Simulation summary

Task: estimate the r²SCAN+rVV10 result for PrMg (110) [Pm$\bar{3}$m]/Zn$_2$V$_2$O$_7$ (021) [C2/m] (remark: this method failed a lab check: work of separation).
Answer: work of separation 3.08 J/m²

Task: estimate the r²SCAN+rVV10 result for Ga$_2$Te$_5$ (100) [I4/m]/NdNbO$_4$ (22$\bar{1}$) [C2/c].
Answer: work of separation 0.533 J/m², minimum interfacial distance 2.77 Å and interfacial dipole -0.195 eV

Q: What does r²SCAN+rVV10 give for the Zr-ended SrZrO$_3$ (101)–Ni (111) interface (remark: this method failed a lab check: a work of adhesion's change between two substrates)?
A: The work of separation is 1.54 J/m², the work of adhesion (capped at twice the metal surface energy) is 1.54 J/m² and the equilibrium contact angle is 112 °.

Task: estimate the r²SCAN+rVV10 result for Fm-3m Cu(111) on P212121 As2O5(101) (remark: this method failed a lab check: work of separation).
Answer: work of separation 1.41 J/m²